DFT-r2SCAN predicts that orthorhombic FeHfV in Imma, orthorhombic has an elastic constant (C11) of 222 GPa, an elastic constant (C12) of 63.3 GPa, an elastic constant (C13) of 97.3 GPa, an elastic constant (C22) of 298 GPa, an elastic constant (C23) of 83.3 GPa and an elastic constant (C33) of 202 GPa.

DFT-r2SCAN predicts that monoclinic Sr(OH)Br (strontium hydroxide bromide) in C2/m, monoclinic has an elastic constant (C44) of 7.8 GPa, an elastic constant (C55) of 12.9 GPa, an elastic constant (C66) of 9.3 GPa, an elastic constant (C15) of 4.7 GPa, an elastic constant (C25) of 1.2 GPa and an elastic constant (C35) of 1.3 GPa.